DFT results

- Y4SnN5 (#87): r2SCAN average volume per atom 14.6 Å³/atom
- MgAg2SnSe4 (#121): PET-OMAD-S (machine-learned potential) average volume per atom 26.7 Å³/atom
- MgZr2Mo (#123), [001] axis strained uniaxially by +1.5%: PET-MAD-S 1.6 (machine-learned potential) average volume per atom 21.2 Å³/atom
- NbSn2S6 (C2/m), +3% uniaxial strain along [001]: LDA (VWN) DOS within ~0.2 eV of EF 0.214 states/eV per atom
- GaAlB2As4 (#46): PBEsol effective mass of electrons 0.20 m_e
- HfTaMo2Ge2 (#99): PET-OMAD-S (machine-learned potential) (remark: doubtful: the cell is unstable against strain in DFT) elastic stiffness coefficient c11 215.6 GPa, elastic stiffness coefficient c12 227.8 GPa, elastic stiffness coefficient c13 107.3 GPa, elastic stiffness coefficient c33 373.7 GPa, elastic stiffness coefficient c44 42.46 GPa
- ScAlBr6 (Fm-3m): PET-MAD-S 1.6+D3(BJ) (machine-learned potential) longitudinal sound velocity vl (polycrystalline) 4.537 km/s, transverse acoustic velocity vT in polycrystalline form 2.634 km/s, ΘD (elastic) 269.6 K
- CsAg2TlSe2 (#164): GAM heat of formation -0.41 eV atom⁻¹
- Hf4C3O (#166): vdW-DF-C09 (remark: doubtful: it includes the strain energy of another functional's geometry) heat of formation -1.55 eV atom⁻¹
- rock-salt YN (Fm-3m), -1.6% biaxial strain in the (110) plane: LDA calculated band gap 0.00 eV [observed: unstrained YN (Fm-3m): band gap 1.5 eV]
- TaMnAl2 (#123), at the lattice parameters of VMnAl2: LDA (remark: doubtful) mean carrier speed at the Fermi energy 3.508 10⁵ m/s
- NbIrSi (Pnma), on the lattice of ZrIrSi: MACE-MPA-0 (machine-learned potential) bulk modulus 153 GPa
- TaNbPd4 (#65), biaxially strained by -2% in the (001) plane: r2SCAN a-axis length 4.657 Å, b 8.249 Å, lattice parameter c 4.818 Å, ρ 12.55 g cm⁻³, average nearest-neighbor distance 2.693 Å, shortest bond length from Nb to its first coordination sphere 2.692 Å
- La3Ga4 (#71): MACE-MPA-0 (machine-learned potential) heat of formation -0.66 eV atom⁻¹
- LiMgLa2Rh2Si4 (#21): HSEsol DOS within ~0.2 eV of EF 0.465 states/eV per atom
- Cs2MnBr4 (cesium tetrabromomanganate) (#139): HSE06 (remark: not the ground state) effective mass of electrons 0.38 m_e
- ScB4P5 (#82): DD-RSH-CAM calculated smallest valence-to-conduction band gap at the same k-point 2.283 eV
- Zn2MnPN4 (#38): PBEsol net spin moment 0.00 Bohr magnetons per atom
- Y3Ta2N5O2 (#139): HSE06 calculated smallest valence-to-conduction band gap at the same k-point 1.396 eV
- Mo2S3Se (R3m): r²SCAN+D3(BJ) average volume per atom 18.5 Å³/atom
- ScCu2Zn (#225): PET-MAD-S 1.6 (machine-learned potential) GH 31.83 GPa, aggregate Young's modulus Y (VRH) 86.09 GPa, elastic stiffness coefficient c11 117.1 GPa, elastic stiffness coefficient c12 87.02 GPa, elastic stiffness coefficient c44 52.34 GPa, isotropic Poisson ratio (VRH) 0.352
- CaCu (P63/mmc): PBEsol (remark: doubtful) DOS within ~0.2 eV of EF 0.532 states/eV per atom
- Cs2CdSnTeSe3 (#4): PBEsol average volume per atom 33.8 Å³/atom
- Cs2SI2Br4 (#139): WC effective mass of electrons 0.39 m_e